First-principles data

With r2SCAN, we obtain for BaSrLaBiO6 [Cm] an optical absorption threshold at 10 per micron of 3.233 eV, a R at 589 nm of 14.26 %, a real part of the complex refractive index at 589 nm of 2.213, an optical constant k at λ = 589 nm of 0.000, a real part of the complex refractive index at 193 nm of 2.916 and an optical constant k at λ = 193 nm of 0.822.
With r2SCAN, we obtain for Ba2ScBiSn2O9 [Cmmm] a computed energy gap of 2.64 eV.